We ran DFT (r2SCAN) on pyrite-type OsS2 (Pa-3) and found that its E_f is -0.50 eV/atom. Experiment gives it a formation enthalpy of -147 kJ/mol. When HLuS (P6̄m2) is calculated with DFT (r2SCAN), the E_f is -1.70 eV/atom. When FeIr₅MnZr (P4/mmm) is calculated with DFT (r2SCAN), the largest atom-resolved magnetic moment is 3.47 Bohr magnetons, the saturation magnetization is 0.00 T, the abs((N_↑ − N_↓)/(N_↑ + N_↓)) at EF is 0.0 % and the energy by which FM order is favored over the best competing order is -155 meV per magnetic atom. When CaSbO2I (Cmcm) is calculated with r2SCANh, the net magnetization is 0.00 μ_B/atom. We ran r2SCAN+rVV10 on Mn₂Se₄Sn (Cmmm) and found that its largest atom-resolved magnetic moment is 4.35 Bohr magnetons, its saturation magnetization is 0.00 T, its abs((N_↑ − N_↓)/(N_↑ + N_↓)) at EF is 0.0 % and its energy by which FM order is favored over the best competing order is -68 meV per magnetic atom. We ran DFT (PBEsol) on NbNiS₂ (P6₃mc) and found that its E_f is -0.96 eV/atom. When Ba₂FeO₆Sb (Fm3̄m) is calculated with DFT (r2SCAN), the calculated direct gap Eg^dir is 1.59 eV. We ran LAK on SrCa5P4 (C2) and found that its mean atomic volume is 30.1 A^3/atom. We ran DFT (r2SCAN) on BNi₂Rh (Cmcm) (remark: the magnetic order is undecided) and found that its net magnetization is 0.14 μ_B/atom. When BOF (boron oxyfluoride) (Pmc2₁) is calculated with r2SCAN+rVV10, the E_f is -2.74 eV/atom. In experiments on B3O3F3 (phase not stated), the formation enthalpy is -2454 kJ/mol, or -2.826 eV/atom (298.15 K, solution calorimetry). When CsCrBr₃ (cesium chromium tribromide) (C2/c) is calculated with DFT (PBE), the largest atom-resolved magnetic moment is 3.44 Bohr magnetons, the saturation magnetization is 0.00 T and the energy by which FM order is favored over the best competing order is -39 meV per magnetic atom. We ran r2SCAN+U on Ba4Ni3O9 (P-6m2) and found that its E_f is -1.97 eV/atom. We ran r2SCAN+rVV10 on AcBMoO₆ (P1) and found that its net magnetization is 0.00 μ_B/atom. We ran DFT (r2SCAN) on NbS₄Tl₃ (I4̄3m) and found that its density is 6.00 g cm⁻³, its ΔE vs. competing phases is -58 meV per atom and its energy of cohesion is 3.86 eV/atom. We ran r2SCAN+U+rVV10 on Rb2AgFeCl6 (R-3m) and found that its mean atomic volume is 26.2 A^3/atom. When Heusler PbPd₂Y (Fm3̄m) is calculated with DFT (PBE), the E_f is -0.69 eV/atom. We ran DFT (r2SCAN) on Li2C2O4 (P21/c) and found that its G is 31.4 GPa and its tensile modulus is 78 GPa. When CsHgLaS₃ (Cmcm) is calculated with r2SCAN+rVV10, the mean atomic volume is 30.2 A^3/atom. When GaNi₆Tc (P4/mmm) is calculated with DFT (PBEsol), the mean atomic volume is 11.1 A^3/atom. When AsHLaRu (P4/nmm) is calculated with DFT (r2SCAN), the E_f is -0.93 eV/atom. When BeEuO₅Sb (C2/c) is calculated with DFT (r2SCAN) (remark: the magnetic order is undecided), the net magnetization is 0.75 μ_B/atom. When PdZn₂Zr (Cmcm) is calculated with DFT (r2SCAN), the bulk modulus B0 is 131 GPa. When Cr₂CsNaS₄ (Imma) is calculated with DFT (PBE), the density is 3.85 g cm⁻³, the ΔE vs. competing phases is 190 meV per atom and the energy of cohesion is 3.52 eV/atom. When LiLuTe₂ (P6₃mc) is calculated with r2SCAN+rVV10, the calculated bandgap is 1.44 eV. We ran DFT (r2SCAN) on IrMnO₆Sr (P3̄1c) and found that its net magnetization is 0.00 μ_B/atom. When Ni2CoSe3 (P63/mcm) is calculated with DFT (r2SCAN), the largest atom-resolved magnetic moment is 2.10 Bohr magnetons, the saturation magnetization is 0.08 T and the abs((N_↑ − N_↓)/(N_↑ + N_↓)) at EF is 9 %. When CLi₅Se₂ (C2/m) is calculated with DFT (r2SCAN), the mean atomic volume is 16.3 A^3/atom. When Mg₃O₅V₂ (R3m) is calculated with r2SCAN+U, the calculated direct gap Eg^dir is 2.33 eV. We ran r2SCAN+U+rVV10 on AsBr₅Mg₂Mn₂ (R3̄m) and found that its calculated bandgap is 0.91 eV. When Ba₄Cu₃O₉Sn (Pm3̄n) is calculated with hybrid DFT (HSE06), the calculated direct gap Eg^dir is 2.76 eV. We ran r2SCAN+U on FeAl₂O₄ (iron aluminate) (I4₁/amd) and found that its bulk modulus B0 is 206 GPa. In the lab, FeAl2O4 (spinel, Fd-3m) shows a bulk modulus of 210.3 GPa (298 K, adiabatic, ultrasonic pulse). When BaV₂O₆ (barium metavanadate) (C2/m) is calculated with r2SCAN+rVV10, the E_f is -2.80 eV/atom. Measurements on BaV2O6 (C222) find a formation enthalpy of -2282 kJ/mol (298 K).